{"formula": "MgBiS₂I", "sg": "C2/m, monoclinic", "xc": "DFT-PBEsol", "enthalpy of formation [eV per atom]": -0.89}
{"formula": "Ru₃PtAl₄", "sg": "Pmmm, orthorhombic", "xc": "DFT-r2SCAN", "enthalpy of formation [eV per atom]": -0.89}
{"formula": "VWSe₃Te", "sg": "P3m1, trigonal", "xc": "r²SCAN+rVV10", "enthalpy of formation [eV per atom]": -0.60}
{"formula": "Na₂HgBr₃Cl", "sg": "Amm2, orthorhombic", "xc": "BEEF-vdW", "enthalpy of formation [eV per atom]": -1.28}
{"formula": "YRu₂Ga₂B", "sg": "P4/mmm, tetragonal", "xc": "DFT-PBEsol", "enthalpy of formation [eV per atom]": -0.61}
{"formula": "Ba₂AgSb", "sg": "R3m, rhombohedral", "xc": "WC", "enthalpy of formation [eV per atom]": -0.58}
{"formula": "MnGa₂S₂O₂", "sg": "C2, monoclinic", "xc": "AM05", "remark": "not the ground state; doubtful: it includes the strain energy of another functional's geometry", "enthalpy of formation [eV per atom]": -1.02}
{"formula": "ZrV₃C₂N₂", "sg": "Pmmm, orthorhombic", "xc": "DFT-PBEsol", "enthalpy of formation [eV per atom]": -0.92}
{"formula": "Sn₂GeSi", "sg": "Fmm2, orthorhombic", "xc": "DFT-r2SCAN", "enthalpy of formation [eV per atom]": 0.21}
{"formula": "TaWMo₂N₄", "sg": "P3̄m1, trigonal", "xc": "vdW-DF2", "remark": "doubtful: it includes the strain energy of another functional's geometry", "enthalpy of formation [eV per atom]": -0.50}
{"formula": "Nb₂IrCo₅", "sg": "Amm2, orthorhombic", "xc": "rMS-RPBEl", "enthalpy of formation [eV per atom]": -0.24}
{"formula": "Hf₂TiS₅Se", "sg": "Cm, monoclinic", "xc": "optB88-vdW", "remark": "doubtful: it includes the strain energy of another functional's geometry", "enthalpy of formation [eV per atom]": -1.67}
{"formula": "YCuSe₂", "sg": "C2/m, monoclinic", "xc": "DFT (LDA)", "enthalpy of formation [eV per atom]": -1.26}
{"formula": "CaNiCu₂", "sg": "R3m, rhombohedral", "xc": "PET-OMat-S (machine-learned potential)", "enthalpy of formation [eV per atom]": -0.09}
{"formula": "Au₂ZnGeS₃Te", "sg": "Cm, monoclinic", "xc": "DFT-PBEsol", "enthalpy of formation [eV per atom]": -0.18}
{"formula": "KLi₂Cu₃P₂", "sg": "R3̄m, rhombohedral", "xc": "r²SCAN+rVV10", "enthalpy of formation [eV per atom]": -0.43}